First-principles data

At the harmonic transition-state theory on r2SCAN+rVV10//rev-vdW-DF2 level, the reaction Mo(NH2)(CO)3* → Mo(NH2)(CO)2* + CO* on Mo/N-terminated β-Mo2N(001) (remark: the same calculation in rev-vdW-DF2 missed its lab check on barriers) shows a log10 k_fwd (s⁻¹) at 200 °C of 10.0, a log10 k_fwd (s⁻¹) at 300 °C of 10.4 and a log10 k_fwd (s⁻¹) at 400 °C of 10.7.